Computed values

At the transition-state theory on rev-vdW-DF2//r2SCAN+rVV10 level, the reaction O-H* + Mo(PhEt)2 → O-Mo(PhEt)(PhEt·H)* (Mo(PhEt)2 = bis(ethylbenzene)molybdenum) on dried amorphous SiO2 with 1.4 × 10¹⁴ free OH/cm² and strained, exposed surface Si (1.45 nm² periodic slab, gas held at 10 Pa) (remark: this method missed its lab check on sticking probabilities; a lower path may exist; one patch of a glass that a learned potential made; the product can fall back, so it assumes a further step that takes 1 s; the slab has a lower form; with estimated vibrations) shows a log10 of the net rate per site in s⁻¹ at 150 °C, ignoring competing reactions of -10.2, a log10 of the net rate per site in s⁻¹ at 250 °C, ignoring competing reactions of -10.7, a log10 of the net rate per site in s⁻¹ at 350 °C, ignoring competing reactions of -11.3 and a log10 of the net rate per site in s⁻¹ at 450 °C, ignoring competing reactions of -11.7.
At the transition-state theory on r2SCAN+rVV10 level, the reaction [C8H17O3P]H* + HfCp(NMe2)3 → [C8H17O3P]Hf(C5H5)(NMe2)2* + HNMe2 (HfCp(NMe2)3 = (cyclopentadienyl)tris(dimethylamido)hafnium) at a full inhibitor layer of octylphosphonic acid (bound by OctPO3H2 + OH* → PC8H17O3* + H* + H2O; 5.0 per nm²) on amorphous HfO2 with 6.7 OH per nm² (1.19 nm² cell, gas at 10 Pa) (remark: not checked against measurements; from a constrained structure, not a true saddle; one patch of a glass that a learned potential made; the final products' energy is unknown; the reference layer relaxed to a lower form; with estimated vibrations) shows a log10 of the net rate per site in s⁻¹ at 150 °C, ignoring competing reactions of -89.8, a log10 of the net rate per site in s⁻¹ at 250 °C, ignoring competing reactions of -74.0 and a log10 of the net rate per site in s⁻¹ at 350 °C, ignoring competing reactions of -63.3.
According to transition-state theory on rev-vdW-DF2//r2SCAN+rVV10, the reaction [C4H11O3Si]H* + HfCp(NMe2)3 → [C4H11O3Si]Hf(C5H5)(NMe2)2* + HNMe2 (HfCp(NMe2)3 = (cyclopentadienyl)tris(dimethylamido)hafnium) at a full inhibitor layer of butyltrihydroxysilane (bound by Si(nBu)(OH)3 → SiC4H11O3* + ½ H2; 5.4 per nm²), less one molecule per cell, on bare (111) face of copper (1.48 nm² periodic slab, gas held at 10 Pa) (remark: not checked against measurements; from a constrained structure, not a true saddle; the final products' energy is unknown; the reference layer relaxed to a lower form; with estimated vibrations) has a log10 of the net rate per site in s⁻¹ at 150 °C, ignoring competing reactions of -29.8, a log10 of the net rate per site in s⁻¹ at 250 °C, ignoring competing reactions of -24.6 and a log10 of the net rate per site in s⁻¹ at 350 °C, ignoring competing reactions of -21.1.
At the transition-state theory on r2SCAN+rVV10 level, the reaction TaCl5 → TaCl4* + Cl* at a full inhibitor layer of butanethiol (bound by BuSH → C4H9S* + ½ H2; 6.1 per nm²) on bare (110) face of tungsten (1.48 nm² periodic slab, gas held at 10 Pa) (remark: not checked against measurements; a higher saddle may lie on the way; an unconfirmed saddle; the inhibitors move aside, over an unknown barrier; the product can fall back, so it assumes a further step that takes 1 s; with estimated vibrations) shows a log10 of the net rate per site in s⁻¹ at 250 °C, ignoring competing reactions of -30.2, a log10 of the net rate per site in s⁻¹ at 400 °C, ignoring competing reactions of -26.6 and a log10 of the net rate per site in s⁻¹ at 550 °C, ignoring competing reactions of -24.3.